single Pt atom on freestanding pristine monolayer InSe | r2SCAN+rVV10 (remark: not checked against measurements) | cross-layer diffusion barrier from the global-minimum site 2.05 eV
one Pd adatom on free-standing monolayer 1H-MoS2 with a 21.8° pentagon-heptagon tilt boundary containing S-S bonds | RPBE on r2SCAN+rVV10 geometries (remark: not checked against measurements; assumes that the spin changes freely; leaving the opening costs more) | cross-layer diffusion barrier from the global-minimum site 1.03 eV
single Ni atom on freestanding graphene with a divacancy whose 4 edge carbons each bind a single H | rev-vdW-DF2 on r2SCAN+rVV10 geometries (remark: not checked against measurements; leaving the opening costs more) | cross-layer diffusion barrier from the global-minimum site 0.74 eV
one Hf atom on free-standing pristine monolayer 1T-TiS2 | RPBE on r2SCAN+rVV10 geometries (remark: not checked against measurements; a lower state that displaces an atom of the sheet isn't counted) | cross-layer diffusion barrier from the global-minimum site 1.48 eV
lone In atom on free-standing graphene with a V3 trivacancy | HSE06+rVV10 on r2SCAN+rVV10 geometries (remark: not checked against measurements; leaving the opening costs more) | cross-layer diffusion barrier from the global-minimum site 1.11 eV
single Hf atom on S-deficient freestanding monolayer GaS, one S atom removed from the top surface | rev-vdW-DF2 on r2SCAN+rVV10 geometries (remark: not checked against measurements; assumes that the spin changes freely; leaving the opening costs more) | cross-layer diffusion barrier from the global-minimum site 3.48 eV
single Ta adatom on free-standing monolayer h-BN containing a B monovacancy with its 3 edge atoms substituted by O | HSE06+rVV10 on r2SCAN+rVV10 geometries (remark: not checked against measurements; assumes that the spin changes freely) | cross-layer diffusion barrier from the global-minimum site 1.81 eV
one Au adatom on free-standing monolayer 1H-MoS2 with a 21.8° pentagon-heptagon tilt boundary containing S-S bonds | rev-vdW-DF2 on r2SCAN+rVV10 geometries (remark: not checked against measurements) | cross-layer diffusion barrier from the global-minimum site 1.21 eV
one Sc atom on free-standing graphene with a four-atom hole (one C and its three neighbours) | rev-vdW-DF2 on r2SCAN+rVV10 geometries (remark: not checked against measurements; leaving the opening costs more) | cross-layer diffusion barrier from the global-minimum site 0.98 eV
one Re atom on free-standing pristine monolayer 1H-WS2 | r2SCAN+rVV10 (remark: not checked against measurements; assumes that the spin changes freely; a lower state that displaces an atom of the sheet isn't counted) | cross-layer diffusion barrier from the global-minimum site 2.33 eV
one Y atom on free-standing monolayer 1H-MoS2 with one Mo vacancy | HSE06+rVV10 on r2SCAN+rVV10 geometries (remark: not checked against measurements; leaving the opening costs more) | cross-layer diffusion barrier from the global-minimum site 3.74 eV
one Mn atom on free-standing monolayer InSe with one Se vacancy in the upper face | RPBE on r2SCAN+rVV10 geometries (remark: not checked against measurements; leaving the opening costs more) | cross-layer diffusion barrier from the global-minimum site 1.63 eV
single Nb atom on freestanding pristine monolayer GaSe | RPBE on r2SCAN+rVV10 geometries (remark: not checked against measurements; the top is a crossing of two electronic states; the highest hop lies on one face, not in the crossing) | cross-layer diffusion barrier from the global-minimum site 2.53 eV
one Rh atom on free-standing monolayer 1H-MoSe2 with one Mo vacancy | RPBE on r2SCAN+rVV10 geometries (remark: not checked against measurements; leaving the opening costs more) | cross-layer diffusion barrier from the global-minimum site 3.78 eV
single Ru atom on S-deficient freestanding monolayer GaS, one S atom removed from the top surface | HSE06+rVV10 on r2SCAN+rVV10 geometries (remark: not checked against measurements; the highest hop lies on one face, not in the crossing; leaving the opening costs more) | cross-layer diffusion barrier from the global-minimum site 5.35 eV
one Mo adatom on free-standing monolayer 1T-PtSe2 with one Pt vacancy | HSE06+rVV10 on r2SCAN+rVV10 geometries (remark: not checked against measurements; a much deeper state that heals the lattice may be missing; leaving the opening costs more; a lower state that displaces an atom of the sheet isn't counted) | cross-layer diffusion barrier from the global-minimum site 3.41 eV